Calculated properties

Sn2Pt3S5Se5 (P3m1); HSE06+D3; volume per atom 22 Å3/atom
indium selenochloride (Pmmn); r2SCAN (remark: doubtful: it includes the strain energy of another functional's geometry); formation energy -1.0 eV per atom
Y3Sb2Se (Immm); r2SCAN; Debye temperature from elastic wave velocities 296.2 K
CoPt2Cu (P4/mmm); PBEsol; elastic modulus C12 122.0 GPa; elastic modulus C13 190.6 GPa; elastic modulus C33 301.6 GPa; elastic modulus C44 125.4 GPa; maximum atom-resolved spin moment 1.928 μ_B; local orbital moment on the most magnetic species 0.055 μ_B
Zr2Ta3Cr (R-3m), uniaxial strain ε = -1.2% along [1-100]; WC; optical reflectivity at a wavelength of 589 nm 62.33 %; n(589 nm) 3.999; absorption index k at 589 nm 4.181; n(193 nm) 1.293; absorption index k at 193 nm 2.673
La6In2SnGe (F222); PBEsol; formation energy -0.6 eV per atom
Nb5Se3S (Cm); PBEsol; volume per atom 18 Å3/atom
MnCu4S5 (I-4), biaxially strained by -2% in the (001) plane; MACE-MPA-0 (machine-learned potential); volume per atom 18 Å3/atom